Simulation summary

La2IrPt3Ga4 (P-4m2, no. 115), neutral V_La center, 30-atom host supercell, chemical potentials taken from the elemental phases by GGA-PBEsol → E_form 4.37 eV
Cd5ZnSe6 (P1, no. 1), neutral V_Se center (site 5 of 6), 24-atom host supercell, chemical potentials taken from the elemental phases by HSE → E_form 2.96 eV
monazite-type lead selenate, neutral V_Pb center, 24-atom host supercell, chemical potentials taken from the elemental phases by GGA-PBEsol → E_form 6.23 eV
Ga4AlBP6 (P3m1), neutral Al-on-B antisite, 48-atom cell, from the pure elements by GGA-PBEsol → E_form -1.99 eV